DFT results

| Formula | Space group | Case | Method | Remark | Result |
|---|---|---|---|---|---|
| AgInSeTe | I2$_{1}$2$_{1}$2$_{1}$ | -0.8% biaxial strain in the (001) plane | DFT-PBE | - | longest Te bond length in the first coordination shell 2.828 Å; perpendicular strain ε$_{⊥}$ along the (001) normal 1.121 % |
| Ge4SSeTe2 | Pm | biaxial ε∥ = -0.8%, (001) plane | r2SCAN+rVV10 | - | longest Te bond length in the first coordination shell 2.756 Å |
| 1T'-molybdenum ditelluride | - | +2% biaxial strain in the (001) plane | PBE+D3(BJ) | - | longest Te bond length in the first coordination shell 2.831 Å; perpendicular strain ε$_{⊥}$ along the (001) normal -1.849 % |
| Ga8Te3Se3S2 | Cm | +4.5% uniaxial strain along [010] | PBE+D3(BJ) | - | longest Te bond length in the first coordination shell 2.664 Å; average transverse strain -1.161 % |
| PtSTe | Cm | -1.5% uniaxial strain along [010] | DFT-PBEsol | - | longest Te bond length in the first coordination shell 2.669 Å; average transverse strain 0.794 % |
| HgZn$_{5}$Te$_{6}$ | Cm | -2% biaxial strain in the (100) plane | DFT-r2SCAN | - | longest Te bond length in the first coordination shell 2.796 Å; perpendicular strain ε$_{⊥}$ along the (100) normal 1.231 % |
| AuGaSeTe | R3m | +1% biaxial strain in the (0001) plane, other dimensions held | DFT-PBEsol | doubtful | longest Te bond length in the first coordination shell 2.915 Å |
| MnSeTe | P2$_{1}$/c | +2.4% uniaxial strain along [001] | DFT-PBEsol | - | longest Te bond length in the first coordination shell 2.868 Å; average transverse strain -0.290 % |
| ordered W$_{0.5}$Mo$_{0.5}$Te$_{2}$ | Cm | at 3 GPa | PBE+D3(BJ) | - | longest Te bond length in the first coordination shell 2.711 Å; ΔV/V$_{0}$ -5.201 % |
| Te$_{2}$SO$_{9}$ | Cmmm | - | DFT-PBE | - | longest Te bond length in the first coordination shell 1.998 Å |
| Sn$_{2}$Ge$_{2}$SeS$_{2}$Te | Pm | +1.6% uniaxial strain along [001] | rev-vdW-DF2 | - | longest Te bond length in the first coordination shell 2.925 Å; average transverse strain -0.273 % |
| CdHgSeTe | Pmm2 | -3% biaxial strain in the (001) plane | DFT-PBE | - | longest Te bond length in the first coordination shell 2.832 Å; perpendicular strain ε$_{⊥}$ along the (001) normal 4.011 % |
| PdPTe | Cm | -2% uniaxial strain along [100] | DFT (LDA) | - | longest Te bond length in the first coordination shell 2.813 Å; average transverse strain 0.852 % |
| In$_{3}$Ga$_{5}$TeSe$_{7}$ | Cm | +1.6% biaxial strain in the (100) plane | PBE+D3(BJ) | - | longest Te bond length in the first coordination shell 2.808 Å; perpendicular strain ε$_{⊥}$ along the (100) normal -1.003 % |
| ordered MoTe$_{0.5}$S$_{1.5}$ | Cm | +2% uniaxial strain along [001] | PBE+D3(BJ) | - | longest Te bond length in the first coordination shell 2.717 Å; average transverse strain -0.375 % |
| ordered MnSe$_{0.5}$Te$_{0.5}$ | Cm | +1% biaxial strain in the (010) plane | DFT-PBEsol | - | longest Te bond length in the first coordination shell 2.679 Å; perpendicular strain ε$_{⊥}$ along the (010) normal -1.001 % |
| ordered WSe$_{1.25}$Te$_{0.75}$ | Cm | -0.75% uniaxial strain along [001] | PBE+D3(BJ) | - | longest Te bond length in the first coordination shell 2.719 Å; average transverse strain 0.126 % |
| W$_{2}$TeO$_{9}$ | Cmmm | -2.4% uniaxial strain along [100] | DFT-PBE | - | longest Te bond length in the first coordination shell 1.922 Å; average transverse strain 0.339 % |
| HfZrSe2Te2 | P2/m | -1.2% uniaxial strain along [001] | r2SCAN+D3(BJ) | - | longest Te bond length in the first coordination shell 2.885 Å; average transverse strain 0.236 % |
| GeSc$_{2}$Se$_{2}$Te$_{2}$ | Imm2 | -2% biaxial strain in the (001) plane | DFT (LDA) | doubtful | longest Te bond length in the first coordination shell 2.937 Å |
| BiSbSeTe$_{2}$ | Cm | +1.5% biaxial strain in the (001) plane | r2SCAN+D3(BJ) | - | longest Te bond length in the first coordination shell 3.211 Å; perpendicular strain ε$_{⊥}$ along the (001) normal -1.051 % |
| Ge$_{4}$S$_{2}$SeTe | Pm | -2% biaxial strain in the (001) plane | rev-vdW-DF2 | - | longest Te bond length in the first coordination shell 3.213 Å; perpendicular strain ε$_{⊥}$ along the (001) normal 0.236 % |
| In8SeSTe6 | Cmm2 | -1.5% uniaxial strain along [010] | DFT-PBE | - | longest Te bond length in the first coordination shell 2.864 Å; average transverse strain 0.310 % |
| ordered Mo$_{0.75}$W$_{0.25}$Te$_{2}$ | Imm2 | -1% biaxial strain in the (010) plane | r2SCAN+rVV10 | - | longest Te bond length in the first coordination shell 2.720 Å; perpendicular strain ε$_{⊥}$ along the (010) normal 0.528 % |
| Pt2S2SeTe | C2/m | -1% uniaxial strain along [010] | r2SCAN+D3(BJ) | - | longest Te bond length in the first coordination shell 2.683 Å; average transverse strain 0.788 % |
| Hf$_{2}$S$_{2}$SeTe | Pm | -0.5% uniaxial strain along [010] | PBE+D3(BJ) | - | longest Te bond length in the first coordination shell 2.942 Å; average transverse strain 0.157 % |
| ordered ZrS$_{1.5}$Te$_{0.5}$ | Pmn2$_{1}$ | -1% biaxial strain in the (010) plane | rev-vdW-DF2 | - | longest Te bond length in the first coordination shell 2.963 Å; perpendicular strain ε$_{⊥}$ along the (010) normal 0.696 % |
| ordered GeS$_{0.5}$Te$_{0.5}$ | Pm | -1.6% biaxial strain in the (100) plane | DFT-PBE | - | longest Te bond length in the first coordination shell 3.123 Å; perpendicular strain ε$_{⊥}$ along the (100) normal 1.069 % |
| ordered SnSe$_{0.5}$Te$_{0.5}$ | Amm2 | +3% biaxial strain in the (001) plane | rev-vdW-DF2 | - | longest Te bond length in the first coordination shell 3.220 Å; perpendicular strain ε$_{⊥}$ along the (001) normal -0.538 % |
| diindium tritelluride | Imm2 | +1% uniaxial strain along [001] | DFT-PBE | - | longest Te bond length in the first coordination shell 2.895 Å; average transverse strain -0.221 % |
| ordered Cd$_{0.75}$Hg$_{0.25}$Te | Cm | -1% biaxial strain in the (100) plane | DFT-PBEsol | - | longest Te bond length in the first coordination shell 2.814 Å; perpendicular strain ε$_{⊥}$ along the (100) normal 0.845 % |
| MgCdZn$_{2}$Te$_{4}$ | Cm | +1.5% biaxial strain in the (001) plane | DFT-PBE | - | longest Te bond length in the first coordination shell 2.875 Å; perpendicular strain ε$_{⊥}$ along the (001) normal -1.462 % |